First-principles data

Zn3HgSe2Te2 (Cm) was studied in PET-OMAD-S (machine-learned potential), where its bulk modulus equals 51 GPa.

Re2Tm (P6_3/mmc) was studied in DFT-r2SCAN, where its density of states within about 0.4 eV of the Fermi energy equals 1.484 states/eV per atom, its spin polarisation in the vicinity of the Fermi level equals -58.52 % and its maximum site-projected spin moment equals 1.751 Bohr magnetons.

The Sc_Lu defect in B2Ir3Lu (P6/mmm) (substituted fraction x = 1/6) was studied in r2SCAN+SOC, where its substitution energy E_sub equals 0.30 eV.

the AsTeY (001) surface (Pnma) (d_slab = 8.0 Å) was studied in DFT-r2SCAN (remark: doubtful), where its work function equals 5.00 eV.

CoFe3Ni (P4mm) was studied in DFT-PBEsol, where its transverse elastic wave velocity in the polycrystal equals 2.733 km s⁻¹ and its Debye temperature from elastic constants equals 409.6 K.

Within DFT-HSE06, the v_Sb^{0} defect in Mg4SbSn (P4/mmm) (48-atom supercell) (remark: doubtful) is found to have a density of states within about 0.4 eV of the Fermi energy of 0.284 states/eV per atom.

VPtGa (I4mm) was studied in DFT-PBEsol, where its density of states within about 0.2 eV of the Fermi energy equals 0.818 states/eV per atom, its mean Fermi velocity ⟨v_F⟩ equals 2.334 10⁵ m/s, its polycrystalline shear modulus in the Voigt-Reuss-Hill approximation equals 83.03 GPa, its Hill-averaged Young's modulus equals 219.2 GPa, its C11 equals 356.4 GPa and its C12 equals 94.95 GPa.

Within MACE-MPA-0 (machine-learned potential), the Fe_Cu defect in Br6CuMn (C2/m) (substituted fraction x = 1/4) (remark: doubtful: it includes the strain energy of another functional's geometry) is found to have a substitution energy E_sub of -1.03 eV.